First-principles data

DFT-r2SCAN gives Y₆GeAs₃S₂ [C2/m, #12] a R at λ = 450 nm of 32 %, a R at λ = 550 nm of 30 %, a R at λ = 633 nm of 30 % and a R at λ = 650 nm of 30 %.

r²SCAN+rVV10 gives RbPbBi [Imm2, #44] a shortest Pb–Bi distance of 3.18 Å and a shortest Rb–Bi distance of 3.94 Å.

DFT-r2SCAN predicts that KYCu2P2 [P-3m1] has a formation energy per atom of -0.86 eV/atom.

DFT-r2SCAN gives LaPdCuAl [R3m, #160] a plasma frequency ωp of 4.93 eV, a √⟨v_F²⟩ of 5.53 ×10⁵ m/s, a ρ·λ of 12.8 ×10⁻¹⁶ Ω m², a smallest principal plasma frequency of 3.12 eV, a maximum plasma energy ħω_p of 5.62 eV and a resistivity–mean free path product along the best axis of 10.2 ×10⁻¹⁶ Ω m².

r²SCAN+U predicts that MgFeAl₆Si₂O₁₂(BO₃)₂ [Pmc2₁, #26] has a formation energy per atom of -3.11 eV/atom.

DFT-r2SCAN predicts that RbOsTeO6 [P312] has a volume per atom of 16.7 Å3/atom.

DFT-r2SCAN predicts that AlRuO4 [P21/c] has an occupation n_3p per Al atom of 0.6, an occupied Al 3p band centre relative to the VBM of -4.84 eV, an occupation n_4d per Ru atom of 5.6, an occupied Ru 4d band centre relative to the VBM of -4.41 eV, an occupation n_2p per O atom of 4.9 and an occupied O 2p band centre relative to the VBM of -3.67 eV.

DFT-r2SCAN gives CeNi2Sn2 [I4/mmm] a Bader partial charge averaged over Ce sites of 1.53 e, a Bader partial charge averaged over Ni sites of -0.49 e and a Bader partial charge averaged over Sn sites of -0.27 e.